DFT results

[rev-vdW-DF2] TiSe in P63/mmc, (10-10) surface, 8.7 Å film: density of states within about 0.2 eV of the Fermi energy = 1.221 states/eV per atom
[DFT-PBEsol] Heusler VMn2Al in Fm-3m, (110) surface, 4.1 Å film (remark: doubtful): density of states within about 0.2 eV of the Fermi energy = 0.865 states/eV per atom, spin polarization ratio near the Fermi energy = -42.77 %, largest single-site spin moment (m_max) = 2.049 μB
[DFT-PBE] Ti2CN in Pmmn, (001) surface, 12.0 Å film: density of states within about 0.2 eV of the Fermi energy = 0.306 states/eV per atom
[DFT-PBE] dhcp K, (10-10) face, slab thickness = 4.1 Å: density of states within about 0.2 eV of the Fermi energy = 0.822 states/eV per atom
[DFT-PBE] Hf5CN4 in I4/m, no. 87, (001) face, slab thickness = 6.8 Å: density of states within about 0.2 eV of the Fermi energy = 0.295 states/eV per atom
[DFT (LDA)] ZrTiN in Pmn2_1, no. 31, (100) face, slab thickness = 4.7 Å: density of states within about 0.2 eV of the Fermi energy = 1.001 states/eV per atom
[DFT-PBE] Hf2Pd, slab cut parallel to the (100) plane, around 8 Å in thickness: density of states within about 0.2 eV of the Fermi energy = 0.770 states/eV per atom
[RPBE] PtPdGeSi in P2_1/m, no. 11: density of states within about 0.2 eV of the Fermi energy = 0.277 states/eV per atom
[DFT-PBEsol] SnSi in Pmma, no. 51, (100) face, d_slab = 8.6 Å, hydrogen termination: density of states within about 0.2 eV of the Fermi energy = 0.045 states/eV per atom
[PW91] In2AgSn in P4/mmm: density of states within about 0.2 eV of the Fermi energy = 0.444 states/eV per atom
[optB88-vdW] Ti3MoN2 in Imm2, no. 44, (010) face, slab thickness = 8.3 Å: density of states within about 0.2 eV of the Fermi energy = 0.886 states/eV per atom
[DFT-PBEsol] TiPdGe in P-62m, (10-10) surface, 15.1 Å film: density of states within about 0.2 eV of the Fermi energy = 0.753 states/eV per atom